Simulation summary

caesium chloride (CsCl) (space group Pm3̄m), (110) face, thickness t = 8.4 Å / GGA-PBE (remark: doubtful: it includes the strain energy of another functional's geometry) / surface energy per unit area 0.10 J m-2
CuAl2-type iron digermanide(101) surface, thickness t = 7.5 Å / MACE-MPA-0 (machine-learned potential) (remark: not the ground state) / surface energy per unit area 1.02 J m-2
W₂GeSi₃(010) surface (space group Amm2), thickness t = 9.2 Å / PET-OMat-S (machine-learned potential) / surface energy per unit area 1.85 J m-2
W3Mo2 (space group Fmmm), (010) surface, 6.7 Å film / PET-OMat-S (machine-learned potential) / surface energy per unit area 3.06 J m-2
WSiGe(010) surface (space group Pmmn), thickness t = 8.1 Å / LDA (remark: doubtful: it includes the strain energy of another functional's geometry) / surface energy per unit area 2.23 J m-2
AlIn₂P₂As(100) surface (space group Imm2), thickness t = 8.3 Å / r²SCAN (remark: doubtful: it includes the strain energy of another functional's geometry) / surface energy per unit area 0.74 J m-2
In2AlAsSb2 (space group Imm2), (010) surface, 19.8 Å film / PET-OMAD-S (machine-learned potential) / surface energy per unit area 0.42 J m-2
IrCuGe2 (space group Pnnm), (010) surface, 13.1 Å film / PET-MAD-S 1.6 (machine-learned potential) / surface energy per unit area 1.25 J m-2
InSc₄N₅(100) surface (space group C2/m), thickness t = 9.2 Å / MACE-MPA-0 (machine-learned potential) / surface energy per unit area 2.75 J m-2
epsilon-iron monosilicide(001) surface (space group P2₁3), thickness t = 11.1 Å / LAK (remark: doubtful: it includes the strain energy of another functional's geometry) / surface energy per unit area 2.63 J m-2
Ni₃Fe₂(001) surface (space group Immm), thickness t = 19.0 Å / LDA (remark: doubtful: it includes the strain energy of another functional's geometry) / surface energy per unit area 3.23 J m-2
InScN₂(112̄0) surface (space group P3m1), thickness t = 8.9 Å / MACE-MPA-0+D3(BJ) (machine-learned potential) / surface energy per unit area 1.68 J m-2
hexagonal tungsten mononitride(112̄0) surface (space group P6̄m2), thickness t = 8.6 Å / GGA-PBEsol (remark: doubtful: it includes the strain energy of another functional's geometry) / surface energy per unit area 2.08 J m-2
dihafnium silicide (Hf₂Si) (space group I4/mcm), (101) face, thickness t = 10.0 Å / MACE-MPA-0 (machine-learned potential) / surface energy per unit area 2.04 J m-2
VTaC2 (space group P4/mmm), (110) surface, 8.7 Å film / GGA-PBE / surface energy per unit area 1.31 J m-2
InBP₂(112̄0) surface (space group R3m), thickness t = 5.4 Å / LDA / surface energy per unit area 0.31 J m-2